formula	symmetry	functional	electron effective mass [mₑ]
Ga2BaSeSTe2	Ama2, orthorhombic	r²SCAN	0.38
LiH3SO	C2/m, monoclinic	r2SCAN-L	0.54
MgBa2S2I2	I4/mmm, tetragonal	r²SCAN	0.50
NaBaAgSnTeS3	P1	GGA-PBEsol	0.27